Calculated properties

compound & theory & result \\
\hline
cubic TmMg(110) deposited on orthorhombic AlGaN$_2$(100) [wurtzite (11-20)], coincidence cell 3 & r²SCAN+rVV10 & shortest nearest-neighbor distance across the interface 2.17 Å; dipole-induced potential shift at the interface -0.421 eV \\
body-centered cubic Mo(100) deposited on tetragonal WB(001) & r²SCAN+rVV10 & work of separation (WoS) 5.60 J/m²; shortest nearest-neighbor distance across the interface 2.36 Å; contact potential difference (CPD) -0.750 eV \\